Compound; Symmetry; System; Method; Lowest ω_opt(Γ) (< 0 if imaginary) [cm⁻¹]
D022 tantalum trialuminide; -; +1.5% [100]/[001] shear strain; EAM (force field); 111.4
LiCo2Si; Fm-3m; on the lattice of MnCo2Si; AM05; 220.0